Within rVV10, a two-dimensional structure of vanadyl molybdate (VMoO<sub>5</sub>) (No. 85) (1 layer thick) is found to have a cleavage energy of 0.64 J/m2.
Y<sub>12</sub>O<sub>17</sub>Cl (No. 2) was studied in PBE, where its calculated widest gap near the Fermi level equals 3.706 eV and its calculated gap between filled and empty levels equals 0.000 eV.
HgCd<sub>5</sub>S<sub>3</sub>Se<sub>3</sub> (No. 6) was studied in Stillinger-Weber (force field), where its bulk modulus equals 58 GPa.
A film, in (110) orientation, of GaPt (~10 Å thick, outermost Ga replaced by Ge) was studied in PBE, where its work function equals 4.82 eV.